Simulation summary

At the DFT (LDA) level, CdPb2ZnO4 [Imm2] (at 7.5 GPa) shows a mean electron mass of 0.51 m_e.
According to r2SCAN+D3(BJ), nitrogen [No. 15] (at 2 GPa) has a mean electron mass of 1.44 m_e.
At the r2SCAN+D3(BJ) level, ZrP2O6F2 [P-3m1] shows a mean electron mass of 1.12 m_e.
At the DFT-HSE06 level, copper(I) cyanide [No. 183] (-1.2% biaxial strain in the (11-20) plane) (remark: doubtful) shows a mean electron mass of 0.44 m_e.
According to DFT-HSE06, the strontium magnesium oxide SrMgO$_{4}$ [No. 5] (+1.5% biaxial strain in the (100) plane, other dimensions held) has a mean electron mass of 1.44 m_e.
At the HSE06+D3(BJ) level, C$_{16}$H$_{22}$N$_{2}$O$_{4}$S [No. 1] shows a mean electron mass of 1.92 m_e.
At the SCAN level, the silver platinum fluoride Ag$_{2}$PtF$_{6}$ [No. 164] (on the lattice of K2PtF6) shows a mean electron mass of 0.51 m_e.
According to DFT-PBEsol, MgPb3Se2Te2 [R3m] (-1% biaxial strain in the (10-10) plane) has a mean electron mass of 0.19 m_e.
At the DFT-PBEsol level, In4SiO8 [C2/m] (at 12 GPa) shows a mean electron mass of 0.21 m_e.
At the DFT-r2SCAN level, InAl3As3Bi [Amm2] shows a mean electron mass of 0.08 m_e.
At the DFT-r2SCAN level, the Rb-K-Au-Bi compound Rb$_{2}$KAu$_{3}$Bi$_{2}$ [No. 166] (+3% shear strain between [0001] and [11-20]) shows a mean electron mass of 0.32 m_e.
According to mBEEF, SrCaMgPAs [Cmc21] (+2.4% biaxial strain in the (100) plane) has a mean electron mass of 0.42 m_e.